formula, space group, functional, result
Lu2Ta3ReRu8OsSn5, I-4m2, r2SCAN, mass per unit volume 13.50 g cm⁻³; signed distance to the hull of all other phases (positive above) 29 meV/atom; E_coh 6.18 eV/atom; DOS(EF) 0.03 per eV per atom
FeIn2GaAlO6N, P63mc, r2SCAN+U, mass per unit volume 6.01 g cm⁻³; signed distance to the hull of all other phases (positive above) 68 meV/atom